r²SCAN predicts that monoclinic HgCaRb2F6 (space group No. 11) has a self-trapped electron level depth of 2.50 eV, a stabilization energy due to electron self-trapping of 0.84 eV and an electron self-trapping energy at a metal or metalloid site of 0.84 eV.
HSE06+TS (on r²SCAN+rVV10's structures) predicts that monoclinic RbCuO4H4 (space group No. 12) (scheme: MBD-FI, parts: layers) (remark: unreliable with an alkali metal) has an E_exf (HSE06+TS) of 67.2 meV/Å^2.
r²SCAN predicts that Pd3Al4Ge (space group R3m) has a V/N of 16.4 Å³/atom.
HSE06 with spin-orbit coupling gives rhombohedral Be4GeSi2BC3N (space group No. 160) a minimum direct gap minus fundamental gap from HSE06 with spin-orbit coupling of 2.53 eV and a spin–orbit lowering of the HSE06 gap E_g of 0.02 eV.
GGA-PBEsol gives an isolated Mn solute atom in tetragonal Ta3Si (space group No. 86) a solution energy of Mn of 0.45 eV, a ΔH_sol(Mn) at saturation of 0.93 eV, a misfit volume of Mn of -0.6 Å3 and an E_bind(Mn–vac) of 0.24 eV.
r²SCAN predicts that the (1 1 3) facet of orthorhombic Au2PdO4 (space group No. 70) has a surface energy σ of 0.76 J/m².
r²SCAN predicts that triclinic V15In16BiO64 (space group No. 1) has a ρ of 5.86 g/cm³, an energy relative to the most stable decomposition products of 60 meV atom⁻¹ and a cohesive energy (E_coh) of 5.21 eV per atom.
PBEsol, with faces that a learned potential relaxed and DFT didn't predicts that cubic indium(III) phosphide (space group No. 205) has an E_f (5 nm NP, from slabs relaxed by MLIP, not DFT) of 0.045 eV per atom.